| crystal | symmetry | system | method | result |
|---|---|---|---|---|
| Ta$_6$Nb$_2$CN$_3$ | P2/m, monoclinic | point defect $\mathrm{V_{Ta}}^{0}$ (site 3 of 3), calculated in a cell of 24 atoms | optB88-vdW | average DOS within approximately ±0.4 eV of the Fermi level 0.437 states/eV per atom |
| Ca$_2$RuRh$_3$Si$_4$ | P$\bar{4}$m2, tetragonal | point defect $\mathrm{V_{Ca}}^{0}$, calculated in a cell of 30 atoms | OFR2 | average DOS within approximately ±0.4 eV of the Fermi level 0.411 states/eV per atom |
| VSnSe$_4$ | C2/m, monoclinic | - | EV93 | average DOS within approximately ±0.4 eV of the Fermi level 0.430 states/eV per atom; spin polarization near the Fermi level 58.94 %; highest spin moment of any atom 1.282 μB |
| CaIrAl$_4$Si$_2$ | P4/mmm, tetragonal | point defect $\mathrm{Si_{Al}}^{0}$, calculated in a cell of 32 atoms | r²SCAN+SOC | average DOS within approximately ±0.4 eV of the Fermi level 0.207 states/eV per atom |
| Sn$_2$Te$_3$ | R$\bar{3}$m, rhombohedral | - | r2SCAN meta-GGA | average DOS within approximately ±0.4 eV of the Fermi level 0.439 states/eV per atom |
| Mg$_6$GaAl | P4/mmm, tetragonal | point defect $\mathrm{Pb_{Al}}$, 1/4 substitution | r2SCAN meta-GGA | average DOS within approximately ±0.4 eV of the Fermi level 0.379 states/eV per atom |
| W3Mo3Pt2 | P4mm | - | DFT-LDA | average DOS within approximately ±0.4 eV of the Fermi level 0.825 states/eV per atom |
| TiSn$_3$S$_7$Te | P3m1, trigonal | point defect $\mathrm{As_{S}}$ (site 2 of 7), 1/21 substitution | r²SCAN+D3(BJ) | average DOS within approximately ±0.4 eV of the Fermi level 0.294 states/eV per atom |